* the gas-phase dissociative electron attachment e⁻ + MgH(NEt2) → MgH⁻ + NEt2: B2GP-PLYP-D3(BJ)//ωB97X-D3(BJ) (remark: not checked against measurements) Eth (thermochemical, 0 K) 2.36 eV
* non-crystalline Ta45N30O25, melt-quenched: r²SCAN on PBEsol geometries (remark: a learned potential made the glass) approximate fractional Ta character of the projected DOS at εF 88 %, approximate fractional N character of the projected DOS at εF 7 %, approximate fractional O character of the projected DOS at εF 5 %
* clean Si(100)-p(2×2) buckled-dimer surface after addition of 8.5 Br atoms per nm², recoil ejection of SiBr3 from the surface, kick along the outward normal to the group SiBr3 as a whole, which has 1 Si-Si bond to the surface and whose Si lies 1.48 Å below the highest atom, 1.18 nm² cell at 0 K: r²SCAN molecular dynamics (remark: not checked against measurements; may be off, as the trajectory didn't conserve energy well) estimated outward translational kinetic energy of emitted SiBr3 far from the surface, given a recoil of 2.623 eV 0.10 eV
* aqueous cleavage of the Si-O bond of Si(OSi(OH)3)2(OH)-OSi(OH)3 (a cluster model of SiO2) by water (helped by H3PO4), 3 further explicit waters, etchant at 1 mol/L, associative path: ωB97M-V/C-PCM//B3LYP-D4 (remark: this method missed its lab check; in ωB97M-V/SMD it lies below a neighboring minimum, so is no barrier from that side) Gibbs free energy of the second transition state (H transfer) relative to the separated reactants at 25 °C 63.3 kJ/mol
* alpha-aluminum(III) oxide [R-3c], C-Y pair (C_Al–Y_Al), charge +2, C1 symmetry, local vibrational mode: the 3rd highest of 3, mostly of atoms other than the defect's C: RPBE at r²SCAN's lattice (remark: its lab check passed, but had no case like this) harmonic frequency 1039 1/cm
* cobalt disilicide (CoSi2) [Fm-3m], Be interstitial defect: RPBE on r²SCAN geometries (remark: not checked against measurements) E_sol(Be) vs. bulk Be 0.65 eV
* tin(IV) oxide (SnO2) [P4_2/mnm], rutile-type structure, in tension along [110], other stresses relaxed: r2SCAN (remark: not checked against measurements; approximate; only a few wavevectors were tested) σ_true at first loss of stability (by phonon softening) 21.9 GPa, critical engineering tensile strain εc for the first lattice instability 8.5 %
* an O vacancy in amorphous In-Ga-Zn oxide (In:Ga:Zn = 10:1:1), 177-atom sample no. 5, Fermi level at the conduction band minimum, against ½O2: HSE06 (remark: a learned potential made the glass; not checked against measurements) minimum formation energy among the sites for charge +2 1.08 eV
* otherwise H-covered Ge(110), reaction Br* + H* → HBr(g) (recombinative desorption) at two top atoms that face each other across a trough (Ge-Br and Sn-H), 1.36 nm² cell: rev-vdW-DF2//r²SCAN+rVV10 (remark: not checked against measurements) reaction energy to the separated products 1.95 eV, ΔEr to the adsorbed product state, prior to desorption 1.74 eV, desorption energy of the gaseous product 0.21 eV
* a-InGaZnO4 surface at a coverage of 6.9 OH/nm², band of the symmetric Si-Cl stretch of Cl bonded to Si (mixed with the skeletal bend at Si bonded to two Cl, O and Si; the 3rd highest in wavenumber of 3 such; one mode per cell) at the reacting site before the step O-Si(SiCl3)Cl2* + H2O → O-Si(SiCl3)Cl(OH)* + HCl (earlier: Si2Cl6 binds at O-H and loses Cl as HCl; SiCl3 = trichlorosilyl), 1.2 nm² cell: PBEsol (remark: not checked against measurements; one small patch, and a learned potential made the glass) per-cell infrared absorption intensity for light polarized normal to the surface 17 km/mol
* perovskite-phase SrZrO3 with 1 indium substituted for zirconium and 1 hydrogen interstitial for every 8 formula units, lowest arrangement found, stress-free, space group P1: r²SCAN+rVV10 (remark: not checked against measurements) Zr-site ECoN 6, greatest distance of any Zr atom from its ideal site 0.14 angstrom, average In–ligand bond length 2.146 angstrom, shortest nearest-neighbour bond length at In sites 2.081 angstrom, In-site ECoN 5.9, greatest distance of any In atom from its ideal site 0.14 angstrom
* bixbyite diindium trioxide, N-vacancy pair (N_O–V_O), net spin 1 μB at charge +2 and 0 μB at charge +1, in a metastable form at charge +2: HISS (remark: one charge is never the lowest (negative U); such values missed their lab check) emission linewidth at 0 K for electron capture by the +2 charge state 0.46 eV
* aluminium nitride (AlN), Ge-Zn pair (Ge_Al–Zn_Al), charge -1, spin 1/2, about C1 symmetry, nucleus: Ge with 4 N at 1.90 to 2.00 Å, part of the defect and with the most spin: DD-PBE0 on HSE06 geometries (remark: this charge is never the stable one) e²qQ/h of ⁷³Ge 41.5 MHz, Voronoi atomic spin population ρ 0.276 electrons
* calcium difluoride (CaF2) [Fm-3m], Y-vacancy pair (Y_Ca–V_Ca), in its lowest form at each charge: r2SCAN (remark: not checked against measurements) Ω_rel at q = 0 4.9 Å^3
* clean monoclinic ZrO2(-111) surface, Cl atom (bonded to 3 F, and to O of the surface) of intact adsorbed ClF3, coverage 0.75 per nm²: r²SCAN+rVV10 (remark: at best metastable, as a reacted form is lower) minimum Cl–F bond length 1.74 angstrom, max. Cl-F bond distance 1.90 angstrom, Cl–O(surf) bond length 1.90 angstrom, Δz above the uppermost heavy atom of the adsorbate-free surface 1.4 angstrom
* dissociation of adsorbed cyclo[C(CH3)(SiCl)CHCHCHCH] into adsorbed cyclo[C(CH3)(Si)CHCHCHCH] and adsorbed Cl on the Si-terminated (210) surface of HfSi (cell axes ordered b < c < a): rev-vdW-DF2 (remark: this method missed its lab check) activation barrier relative to the adsorbed reactant 0.25 eV
* In-Ga-Zn oxide (amorphous, 1:3:2 metal atomic ratio), O atom (neighbours Ga at 1.87 Å (which has 4 O), Ga at 1.88 Å (4 O), In at 2.16 Å (5 O); 2.72 Å from the defect) at an O vacancy (charge +2; the missing O was bonded to 2 In and 1 Ga; nearest metals In at 2.2 Å, Ga at 2.8 Å, In at 3.0 Å, Zn at 3.2 Å and Ga at 3.3 Å): r²SCAN with a full core hole (remark: such values missed their lab check; a learned potential made the glass) defect-induced shift of the same atom's O K-edge onset -0.27 eV, shift of the intensity-weighted mean energy of the O K-edge absorption vs. the same atom with the defect absent -0.20 eV
* non-crystalline Ga2O3, O atom (neighbours Ga at 1.84 Å (which has 4 O), Ga at 1.87 Å (5 O), Ga at 2.06 Å (5 O)), defect-free, quenched sample 7, 1 eV broadening, energy scale calibrated to ZnO's measured peak: r²SCAN with a full core hole (remark: not checked against measurements; a learned potential made the glass) O K-edge absorption cross section at the 1st of 3 peaks 0.85 Mb, O K-edge XAS intensity at the top of peak 2 of 3 (as a cross section) 1.04 Mb, O K-edge NEXAFS cross section at the 3rd of 3 maxima 1.02 Mb
* hydroxylated monoclinic HfO2(001), with 7.6 bridging OH per nm², then modified (OH replaced by F: 5.7 per nm²), recoil ejection of HfF from the surface, kick along the outward normal to the group HfF as a whole with ligands that it shared with its neighbours, which has 4 Hf-O, 1 Hf-F and 1 F-Hf bonds to the surface and whose Hf lies 1.16 Å below the highest atom, 1.06 nm² cell at 0 K: PBEsol on r²SCAN geometries (remark: not checked against measurements) single-point removal energy of neutral HfF with no geometry optimization 20.68 eV
* gallium mononitride (GaN), Zn-F pair (Zn_Ga–F_i), charge 0: r2SCAN Bader charge on a single N atom at 2.0 Å from the defect centre -1.57 e, N QTAIM charge (single atom, 2.3 Å from the defect centre, lower-valued of 2 site types there) -1.60 e, net Bader charge of one nitrogen atom located 2.3 Å from the center of the defect, for the higher-valued of 2 kinds of site there -0.83 e, Bader charge on a single N atom at 2.4 Å from the defect centre -1.60 e, Bader charge on a single Ga atom at 2.9 Å from the defect centre 1.63 e, Bader charge on a single N atom at 3.0 Å from the defect centre -1.59 e
* supported 5-atom Al cluster on adsorbate-free C54-TiSi2(001), lowest flat-lying form: r²SCAN+rVV10 (remark: the thin slab distorts; the surface is metastable, as it has a lower form) minimum Al–Al distance within the cluster 2.54 angstrom, distance to the nearest surface Si atom 2.41 angstrom, cluster-projected net spin moment, Hirshfeld scheme 0.0 μB, metal–support adhesion energy of the whole cluster, with the free cluster held in its adsorbed shape (positive if bound) 11.47 eV
* In-Ga-Zn oxide (amorphous, 2:1:3 metal atomic ratio), O atom (bonded to 2 In, 1 Ga and 1 Zn; to 1 In, 1 Ga and 1 Zn without the defect; 2.90 Å from the defect) at interstitial H (charge -1; as H on metal; nearest metals Ga at 1.6 Å, Zn at 1.9 Å, Zn at 3.1 Å, In at 3.2 Å and In at 3.3 Å): HSE06 on r²SCAN geometries (remark: such values missed their lab check; a learned potential made the glass; usually not the lowest form at this charge; includes a lasting rearrangement of the glass) ¹⁷O QCC (C_Q) 2.07 MHz
* layered hexagonal (held flat) Al0.75Sc0.25N with Zn on 4.17% of the cation sites and Si on 4.17% of the cation sites, stress-free, one quasi-random Al32Sc12Si2Zn2N48 cell: PBEsol (remark: not checked against measurements) lattice constant a 3.398 angstrom, lattice parameter c 4.251 angstrom
* C2H5 on Cl-precovered Ru(0001) (5.9 Cl/nm²), 1.02 nm² cell: RPBE//rev-vdW-DF2 (remark: the same calculation in rev-vdW-DF2 missed its lab check on clean surfaces) energy of formation from CH4(g) and H2(g) 2.06 eV, shift in adsorption energy vs. the clean surface (positive if weaker) 0.43 eV
* TiAlN2 [I4_1/amd], bound He–vacancy pair, with the vacancy on the Al site,: r²SCAN+rVV10 on rescaled r²SCAN geometries (remark: not checked against measurements; the lone vacancy reconstructs, with one Ti atom moved from its own site to a site of Al) base-10 logarithm of the number of vacancies per host atom needed to bind half of the helium atoms at 100 °C -55.1, base-10 logarithm of the number of vacancies per host atom needed to bind half of the helium atoms at 400 °C -30.5, base-10 logarithm of the number of vacancies per host atom needed to bind half of the helium atoms at 800 °C -19.2
* the gas-phase ligand exchange Rh(EtCp)(chd) + AlCl3 → Rh(chd)Cl + Al(EtCp)Cl2, chd: 1,3-cyclohexadiene: PBE0-D3(BJ)//ωB97X-D3(BJ) (remark: not checked against measurements) molar reaction enthalpy ΔrH at T = 298 K 127.4 kJ/mol
* Rh(c-CH2CHCHCHCHCH)* → Rh* + c-CH2CHCHCHCHCH* on Rh(100): optB88-vdW//rev-vdW-DF2 (remark: the same calculation in rev-vdW-DF2 missed its lab check; a bond is so stretched that an adsorbate may be little more than its pieces) activation barrier relative to the adsorbed reactant 0.25 eV
* a-SiO2 surface, OH coverage 4.1 nm⁻², reaction O-H* + O-SiH2(NHtBu)* → (O)2SiH2* + tBuNH2 (later ligand exchange; following O-H* + SiH2(NHtBu)2 → O-SiH2(NHtBu)* + tBuNH2; the grafted Si is bonded to one O of the surface), 1.45 nm² cell: r²SCAN+rVV10 (remark: this method missed its lab check on barriers; may be largely strain; one patch of a glass that a learned potential made; the path ends above the lowest product, and the step's own rise may be far lower) overall barrier height, largest energy difference between any state and a later, higher one, counting desorption 0.84 eV
* amorphous In-Zn-O with In:Zn = 2:1, In atom (bonded to 5 O; to 6 O without the defect; 3.43 Å from the defect) at an O vacancy (charge 0; the missing O was bonded to 3 In; nearest metals In at 1.9 Å, In at 2.0 Å, In at 2.5 Å, Zn at 3.0 Å and Zn at 3.1 Å): HSE06 on r²SCAN geometries (remark: such values missed their lab check, which had only other elements; a learned potential made the glass) ¹¹⁵In nuclear quadrupole coupling constant (C_Q) 247 MHz
* SiH2I on TaSi2(10-12) with Si termination and an F precoverage of 15.7 per nm², 1.53 nm² cell: rev-vdW-DF2 (remark: the surface itself rearranges; the layer rearranges into a lower form than its reference; the layer has a lower arrangement that the search missed; the search may have missed a lower arrangement of the layer; may include a further rebuilding of the surface) net adsorbate charge (Bader partitioning of the electron density) 0.29 e, adsorption-induced work function shift Δφ -0.23 eV, ω_max of the adsorbate (harmonic) 2224 1/cm
* product complex of the gas-phase abstraction Ru(C2H5)Cp(CO)2 + O → Ru(C2H4)Cp(CO)2 + OH, triplet: PBE0-D3(BJ)//ωB97X-D3(BJ) (remark: not checked against measurements) enthalpy at 298 K with respect to the infinitely separated reactants -147.1 kJ/mol
* hydroxylated hexagonal La2O3(0001) (10.0 OH/nm²), surface O atom (bonded to 3 La, and to Hf of the adsorbate; 0.3 Å below the adsorbate-free surface's top heavy atom) beside the adsorbed product of the step O-Hf(NEtMe)3* + H2O → O-Hf(NEtMe)2(OH)* + HNEtMe (earlier: Hf(NEtMe)4 binds at O-H and loses NEtMe as HNEtMe), coverage 0.83 per nm²: r²SCAN on r²SCAN+rVV10 geometries (remark: one of several forms of this termination; the surface is metastable, as it has a lower form; the product may have lower forms; a little less sure, as it converged slowly) final-state partial charge on O from Bader analysis, including the charge of the core hole -0.81 e